Simulation summary

monoclinic TaW₃Mo₄ (P2/m, No. 10) by PET-OMat-S (machine-learned potential) => θ_D from the mean sound velocity 373.6 K
TiSi2NbC4 (P3m1) by optB88-vdW => electronic density of states near the Fermi level (within about 0.4 eV) 0.277 states/eV per atom